formula  system  theory  remark  BE(Mo 3d5/2) relative to the Fermi edge with single-line experimental calibration [eV]  ΔBE(Mo 3d5/2) vs. the substrate peak [eV]  initial-state Mo 3d5/2 chemical shift referenced to the substrate signal [eV]  final-state (screening) contribution to the Mo 3d5/2 binding energy shift from the substrate line [eV]
pristine molybdenum (110) substrate  surface Mo atom (bonded to 10 Mo, and to N of the adsorbate; 0.1 Å above the adsorbate-free surface's top heavy atom) beside intact adsorbed pyridine, adsorbate coverage of 0.89 per nm²  r²SCAN ΔSCF on r²SCAN+rVV10 geometries  its lab check passed, but had no case like this  227.96  0.07  0.17  -0.10